Calculated properties

Within PBEsol, Y3Sc3RhSi2 (P-62m) (remark: doubtful) is found to have a room-temperature resistivity of 307.0 μΩ cm.